When rhombohedral CsBaF₃ (space group R3c) is calculated with r2SCAN0, the formation energy is -3.66 eV/atom. When orthorhombic KCuCrS₃ (space group Cmcm) is calculated with r²SCAN, the density is 3.48 g/cm³, the energy above competing phases is 48 meV/atom, the cohesive energy is 3.75 eV/atom and the states at Fermi level is 0.55 per eV per atom. We ran DD-r2SCANH with spin-orbit coupling on hexagonal K₂Sr(O₂)₂ (space group P6₃/mmc) and found that its excess of the least direct gap over the band gap by DD-r2SCANH is 0.24 eV. When orthorhombic NaZnN (space group Cmme) is calculated with r2SCANh, the theoretical least direct gap is 2.18 eV and the density is 3.79 g/cm³. We ran r2SCAN+U on Ce2U5O13 (space group R-3m) and found that its density is 9.78 g/cm³ and its energy above competing phases is 11 meV/atom. We ran HSE06+D3 on RbVCl3 (space group P63/mmc) and found that its theoretical band gap is 4.37 eV. We ran GGA-PBE on tetragonal LaAlO₃ (space group I4/mcm) and found that its formation energy is -3.27 eV/atom. In the lab, La2Al2O6 (R-3c) shows a formation enthalpy of -3588 kJ/mol (298 K). We ran r2SCAN+D4 on monoclinic AlCl₃ (space group P2₁/c) and found that its lattice energy is 72.1 kJ/mol.